PET-OMAD-S (machine-learned potential) run on hafnium zirconate (HfZrO₄) (space group No. 13) finished: GH = 20.84 GPa, isotropic Young's modulus in the Voigt–Reuss–Hill (VRH) scheme = 60.18 GPa, Poisson's ratio νH in the Hill approximation = 0.444, polycrystalline longitudinal elastic wave velocity vl = 5.586 km/s, S-wave velocity of the polycrystalline material = 1.776 km/s, θD^el = 249.9 K